We ran r2SCAN's bands fitted to HSE06's (with spin-orbit coupling) on S2 Te7 in C2 (temperature: 300, bands: hse06, carriers: holes, doping: 19) and found that its band gap of the bands used, in HSE06 with spin-orbit coupling is 0.83 eV.
We ran an index that was given by hand on O8 Sb3 Ta1 in P-1 (gap: HSE06, wavelength: 193, period: 100, width: 30, height: 150) (remark: with an index that was given by hand) and found that its wire-grid extinction ratio at 193 nm is 56.8 dB, its wire-grid transmittance at 193 nm is 28 %, its film's refractive index n at 193 nm is 2.23 and its film's extinction coefficient k at 193 nm is 1.17.
We ran r²SCAN on Mg3Ta3W2Au4 in P4/mmm and found that its volume is 17.4 Å³ per atom.
When the (321) facet of C3 Lu2 Sc2 in I2$_{1}$3 is calculated with r²SCAN (remark: may be polar), the surface energy is 1.82 J/m².
We ran a learned potential, at 300 K with vibrations, on a structure that the potential relaxed and DFT didn't on Al1 O6 Te1 Y1 in P312 and found that its volume at 300 K with vibrations by a learned potential is 11.77 Å³ per atom.
When Al1 Au1 Cu1 Ga1 Te4 in I-4 (temperature: 300) is calculated with r²SCAN, the lattice thermal conductivity along c at 300 K by the Boltzmann equation in r2SCAN is 1.18 W/(m K).
When Tl2PdAs4Se8 in P-1 is calculated with r2SCAN+rVV10, the bulk modulus is 24 GPa.
When As2 Ca1 O6 in Pnma is calculated with r²SCAN, the volume is 10.3 Å³ per atom.
When In1 S1 Sb1 in C2/m is calculated with perturbation theory (r2SCAN), the electronic permittivity, as AMSET was given it is 8.2.
We ran r²SCAN on the (3-1-21) facet of Bi4 O9 Pb3 in R3 and found that its surface energy is 0.23 J/m².
When Al8 Mg1 Ni6 Si1 Tb2 in Cmmm is calculated with GGA-PBEsol (remark: 4f moments left out), the net moment is 0.00 μB per atom.
We ran r²SCAN on Ca1 Cu2 in P6$_{3}$/mmc and found that its width of the hyperbolic range of photon energy is 0.00 eV, its chroma C* is 8, its lightness L* is 81, its redness a* is 7, its yellowness b* is 4 and its least plasma energy over polarisations is 4.02 eV.
When Bi6 Ca4 O13 in Amm2 is calculated with r²SCAN, the volume is 16.3 Å³ per atom.
When Nb2O3F3 in R-3m is calculated with r²SCAN, the volume is 15.6 Å³ per atom.
We ran r²SCAN on Cs1 O6 V1 W1 in Cc and found that its energy of formation is -2.48 eV per atom.
We ran r2SCAN+rVV10 on Au1 Na1 in P6$_{3}$/mmc and found that its volume is 24.6 Å³ per atom.